DFT results

1. amorphous phase of InGaZnO4 (3 K/ps quench), O atom (bonded to 2 In and 1 Zn; 3.81 Å from the defect) at interstitial H (charge +1; as a hydroxyl; nearest metals Zn at 2.6 Å, Ga at 2.6 Å, Zn at 2.7 Å, In at 2.8 Å and In at 3.2 Å): HSE06 on r²SCAN geometries (remark: such values missed their lab check; a learned potential made the glass; includes a lasting rearrangement of the glass) ¹⁷O quadrupolar coupling constant C_Q 5.59 MHz